Simulation summary

Q: What does r²SCAN with HSE06 band edges give for a Nb-on-Ti substitution (Nb_Ti) in monoclinic In2O7Ti2 [C2/m] (remark: further charges may be stable)?
A: The ZPL (h⁺ capture at q = 0) is 3.99 eV, the E_rel (h⁺ capture at q = 0) is 0.69 eV, the average phonon energy for hole capture in charge state 0 is 90 meV, the lower bound to the Huang-Rhys S factor for hole capture at a centre in charge state 0 is 7.6, the classical barrier for nonradiative hole capture in charge state 0 is 3.97 eV and the PL band maximum ħω_max for radiative capture of a VBM hole in charge state 0 is 3.31 eV.